Computed values

When the intermediate in the aqueous cleavage of the Si-B bond of Si(OH)3-BH3⁻ (a cluster model of boron-doped silicon) by OH⁻ (3 further explicit waters, etchant at 1 mol/L, dissociative path; at this point: with the bond broken and nothing in its place) is calculated with B3LYP-D4/C-PCM (remark: continuum solvation is poor at so high a charge), the Si(central)–B(leaving) bond length is 2.726 Å.
When a Zn atom (bonded to 4 O; 3.42 Å from the defect) at interstitial H (charge +1; as a hydroxyl; nearest metals Zn at 2.6 Å, In at 2.7 Å, In at 2.8 Å, Ga at 3.2 Å and Ga at 3.2 Å) in amorphous InGaZnO4 of low density (5.53 g/cm³) is calculated with r2SCAN meta-GGA (remark: such values missed their lab check; a learned potential made the glass; includes a lasting rearrangement of the glass), the C_Q (e²qQ/h) of ⁶⁷Zn is 38.9 MHz and the ηQ is 0.15.